With DFT (PBEsol), we obtain for a neutral Si-on-Sn antisite defect (SiSn) in monoclinic tin silicide (SnSi7) (Pm) (-1% biaxial strain in the (001) plane ({10-10} of the parent hexagonal lattice), 32-atom supercell) a calculated gap between filled and empty levels of 0.000 eV.
Calculations on Bi substituting for Te in alpha-GeTe (R3m) (1 in 16) with DFT (PBEsol) (remark: doubtful) yield a calculated gap between filled and empty levels of 0.000 eV.
Calculations on a substitutional In impurity at the Mo site (InMo) (site 2 of 2) in trigonal Mo2SeTe7W2 (P3m1) (1 of 6 replaced) with rev-vdW-DF2 yield a calculated gap between filled and empty levels of 0.000 eV.
Calculations on a substitutional P impurity at the Si site (PSi) (next to 4 Si) in trigonal tin silicide (SnSi3) (P-3m1) (1 of 24 replaced) with HSEsol yield a calculated gap between filled and empty levels of 0.000 eV.